Computed values

## monoclinic Al6 As1 P3 Sb2 (space group Pm, No. 6), fixed Ga6P3AsSb2 cell
r2SCAN0 results
computed bandgap: 2.18 eV